Calculated properties

| Formula | Space group | Theory | Computed band gap [eV] |
|---|---|---|---|
| rhombohedral Yb₂AsS | No. 166 | r²SCAN | 0.00 |